[DFT-PBEsol] Ta3TiCu6Ga2 in Cm (remark: doubtful: it relaxed to a cell whose proportions differ from the given one's by over 8%): near-Fermi-level density of states (DOS, window half-width ≈ 0.4 eV) = 0.850 states/eV per atom, E_mix (ref. Ti2Cu3Ga and Ta2Cu3Ga, both Cmmm) = 11.34 meV per atom
[DFT (r2SCAN)] Heusler Co2MnGa in Fm-3m, Ti substituting for Co, 1 in 16: near-Fermi-level density of states (DOS, window half-width ≈ 0.4 eV) = 0.715 states/eV per atom, spin polarisation in the vicinity of the Fermi level = 1.71 %, net spin magnetisation per cell = 36.54 μB, largest atomic spin magnetic moment = 3.116 μB
[DFT (r2SCAN)] ZrIr2Pt in P4/mmm: near-Fermi-level density of states (DOS, window half-width ≈ 0.4 eV) = 0.497 states/eV per atom
[N12] Sc2Rh4ZnSn in R-3m, In on the Zn site (In_Zn), substitution level 1/4: near-Fermi-level density of states (DOS, window half-width ≈ 0.4 eV) = 0.443 states/eV per atom